First-principles data

PBEsol predicts that a slab model of the (100) surface of Al₂O₃ (about 12 Å thick, with In for the outermost Al) has a VBM depth below vacuum of 6.6 eV.

PBEsol predicts that the (11-20) surface of GaAlNAs (P3m1) (3.6 Å film) has a VBM depth below vacuum of 5.5 eV.

HSEsol predicts that a free-standing 2D crystal of BiTeI (P3m1) (1 layer) (remark: doubtful) has a VBM depth below vacuum of 6.1 eV.

PBEsol gives a (0 1 0)-oriented GeZrO₄ surface (Cmmm) (6.7 Å film) a VBM depth below vacuum of 7.5 eV.

PBEsol predicts that the (100) surface of In3GaTe2Se2 (C2) (12.2 Å film) (remark: doubtful: the cells may differ in a second way, such as a distortion that only some of them made, so their differences needn't come from the stated change) has a VBM depth below vacuum of 4.8 eV.

PBE+D3(BJ) gives a free-standing 2D crystal of In₂SbI (P6₃mc) (1 layer) (remark: doubtful) a VBM depth below vacuum of 4.6 eV.

LDA predicts that a (1 1 0)-oriented TiSnS₄ surface (Imma) (10.2 Å film) has a VBM depth below vacuum of 6.4 eV.

HSE06@PBE gives the (100) surface of Pb3CdTe4 (C2/m) (7.3 Å film) a VBM depth below vacuum of 4.5 eV.

PBEsol gives a (0 1 0)-oriented ordered Mg₀.₄Hg₀.₄Zn₀.₂Te surface (Cm) (4.5 Å film) a VBM depth below vacuum of 5.4 eV.

PBE+D3(BJ) predicts that a sheet of W3MoS8 (Cm) (2 layers) (remark: doubtful) has a VBM depth below vacuum of 5.2 eV.

PBE gives a (0 1 0)-oriented ordered Cd₀.₅Zn₀.₅O surface (Pmc2₁) (18.2 Å film) a VBM depth below vacuum of 5.5 eV.

In the lab, CsCl (Pm-3m) shows an ionisation energy of 7.71 eV (photoelectric threshold). PBE gives the (001) surface of rock-salt CsCl (Fm-3m) (3.4 Å film) a VBM depth below vacuum of 5.6 eV.

PBEsol predicts that a free-standing 2D crystal of ordered Al₀.₇₅Ga₀.₂₅Te has a VBM depth below vacuum of 4.9 eV.

LDA predicts that a (112̄0)-oriented PbSnSSe surface (R3m) (4.2 Å film) has a VBM depth below vacuum of 4.8 eV.

PBE predicts that a (1 0 0)-oriented ordered Zr₀.₅Ti₀.₅O₂ surface (Pmn2₁) (3.9 Å film) has a VBM depth below vacuum of 7.6 eV.

HSE06@PBE gives a slab model of the (010) surface of HfSnO₄ (about 7 Å thick ({100} on the underlying tetragonal axes), with Se for the outermost O) a VBM depth below vacuum of 6.3 eV.